DFT results

DFT (PBEsol) predicts that the (1 0 1) B2C2Y surface [I4/mcm, #140] (film thickness 12.7 Å) has a density of states within about 0.2 eV of the Fermi level of 0.157 states/eV per atom.
r2SCAN meta-GGA predicts that Al2CuIrRu2 [P4/mmm, #123] has a volume of 13.1 Å³/atom.